Simulation summary

Formula	Case	Method	Remark	Final-state energy minus the summed energies of the separate neutral passivated site and gas-phase H2S molecule [eV]
threefold-coordinated Si atom bonded to two N and one O, close to the Si4O5N2/Si(001) interface	1.9 Å into the amorphous Si4O5N2 from interface 1, total charge 0, reaction: Si-H + H2S → Si-SH + H2	DFT (r2SCAN)	one path at one site in one model; an end point may not be fully relaxed; the products have a lower arrangement; not checked against measurements	0.17